DFT results

Compound; System; Method; Remark; Zn 2p3/2 chemical shift referenced to the substrate's own Zn 2p3/2 line [eV]
hydroxylated (0001) slab of wurtzite ZnO (bridging OH: 5.6 nm⁻²); "surface Zn atom (bonded to 3 O, and to N of the adsorbate; 1.2 Å below the adsorbate-free surface's top heavy atom; one of 2 alike) beside intact adsorbed SiMe2(NMe2)2, adsorbed at an areal density of 0.92/nm²"; PBEsol ΔSCF on r2SCAN+rVV10 geometries; "its lab check passed, but had no case like this; the slab has an unscreened polarization field; the slab's own field lowers the top's lines by roughly 0.2 eV against the substrate's; a bond of the surface opens"; 0.14